DFT results

optB86b-vdW predicts that RuIr<sub>3</sub> [Pmmm] has a N(E) within ~0.2 eV of E<sub>F</sub> of 0.905 states/eV per atom and a mean carrier speed at the Fermi energy of 5.770 10⁵ m/s.